Computed values

Task: estimate the PBEsol+DMFT result for orthorhombic MnIrRhSn in Pmmm (remark: not the ground state).
Answer: highest long-lived on-site d-electron moment in the paramagnetic (PM) phase 3.831 Bohr magnetons and maximum equal-time d-shell moment 3.948 Bohr magnetons